First-principles data

Q: What does r²SCAN give for sanmartinite (ZnWO4)?
A: The O a-axis RMS displacement at 298 K is 0.082 Å, the root-mean-square displacement of oxygen atoms along b at 298 K is 0.086 Å and the rms displacement of O along c at 298 K is 0.082 Å.

Q: What does r2SCAN+rVV10 give for monoclinic Mg(ClO3)2·2H2O in P2_1/c?
A: The H–O nearest-neighbor distance is 0.97 Å, the Cl–O nearest-neighbor distance is 1.49 Å and the Mg–O nearest-neighbor distance is 2.04 Å.

Q: What does r²SCAN give for cubic MgZrF6 (remark: has imaginary modes)?
A: The most imaginary phonon frequency is -18 cm^-1, the largest phonon frequency in the Brillouin zone is 666 cm^-1 and the zone-center wavenumber ν_LO of the highest longitudinal mode is 665 cm^-1.

Task: estimate the r2SCAN+rVV10 result for NH4CdCl3 in Pnma (remark: has imaginary modes; without LO-TO splitting).
Answer: ω_max(Γ) 3429 cm^-1